formula  space group  system  theory  remark  EA [eV]
chalcopyrite AgInSe2  -  (1 1 0) slab, 4.3 Å thick film  PBEsol  -  4.0
Si2CGe  Fmm2  (1 1 0) slab, 9.7 Å thick film  r²SCAN  -  4.4
MgHg2Zn2Se5  I-4m2  (100) surface, 4.2 Å film  HISS  -  3.6
K2HOBr  P21/m  (0 1 0) slab, 6.3 Å thick film  HSE06  -  1.2
RbGdTe4  P4/nbm  (1 0 0) slab, 6.8 Å thick film  r²SCAN  -  3.9
Cs2OsO2F4  C2/m  (0 1 0) slab, 6.3 Å thick film  vdW-DF-cx  -  2.9
SnGeS2Se2  P21/m  sheet, 1 layer  r2SCAN+rVV10  doubtful  5.8
Gd2O2Te  I4/mmm  (1 0 1) slab, 11.2 Å thick film  EV93  -  1.4
ordered GaP0.2As0.8  I-4m2  (1 0 0) slab, 6.0 Å thick film  r²SCAN  -  4.8
MnPt3O8  -  neutral v_Pt center in a sheet, 36-atom simulation cell  EV93  not the ground state  6.7
Rb2CdF4  I4/mmm  (0 0 1) slab, 20.7 Å thick film  r²SCAN  -  1.4
W2SnS4Se2  -  neutral W vacancy (next to 3 S and 3 Se) in a sheet, 27-atom cell  PBE0@PBE  doubtful  4.6
Sr2CaI6  -  Se_I center (next to 2 Ca and 1 Sr) in a sheet, substitution level 1/18  HSEsol  -  5.1
PbSn5Te6  C2/m  (010) surface, 20.1 Å film  HSE06  -  4.2
InNbO3  R-3  ultrathin sheet, 2 layers thick  HSE12  -  3.0
K3OBr  P4/mbm  (1 0 0) slab, 18.2 Å thick film  PBEsol  -  0.9